DFT results

rhombohedral Cu1 V3 Zr2 (space group R3̄m) | GAM | calculated bandgap: 0.00 eV
tetragonal Mn1 Ni14 Sn1 (space group P4/mmm) | r²SCAN+rVV10 | calculated bandgap: 0.00 eV
Tl2SeCl4Br2 (space group I4/mmm), -1.5% biaxial strain in the (001) plane | DSH | calculated bandgap: 3.58 eV
Bi2 Ge2 S5, two-dimensional structure | GW (G0W0 from r²SCAN) | calculated bandgap: 1.08 eV
tetragonal Mg2 Pb6 S1 Se6 Te1 (space group I4mm) | HSE06 | calculated bandgap: 0.61 eV
Mg2ZnSe2Te (space group I-4m2), +1.12% shear strain between [100] and [001] | GGA-PBEsol | calculated bandgap: 1.52 eV
rhombohedral Co3 Nb2 Ni1 (space group R3̄m) | GGA-PBEsol | calculated bandgap: 0.00 eV
CoRh2S4 (space group Fd-3m) | SCAN+rVV10 | calculated bandgap: 0.00 eV